[HSE06] Pd(NO3)2 (palladous nitrate) in P2_1/c: calculated minimum vertical gap between the valence and conduction bands = 3.54 eV
[PBEsol] ZrFeP in Pnma: magnetization M = 0.00 μB per atom
[r²SCAN] K2NaFeO3 in C2/m: average volume per atom = 16.1 Å3/atom
[r²SCAN] PtSi29N40 in P1: heat of formation = -1.16 eV per atom
[r²SCAN] YRuB2 in Pnma, (201) surface: surface energy σ = 2.13 J m⁻²
[r²SCAN] Sr3Hf2O7 in Ccce: crystal density = 6.96 g/cm³, ΔE vs. competing phases = 11 meV per atom, cohesive energy Ec = 6.69 eV per atom
[r²SCAN] Fe4Al3 in I4/mmm: crystal density = 5.67 g/cm³, ΔE vs. competing phases = 38 meV per atom, cohesive energy Ec = 4.40 eV per atom, N(EF) = 0.33 per eV per atom
[HSE06] monazite-type strontium selenate: calculated VBM–CBM gap = 5.92 eV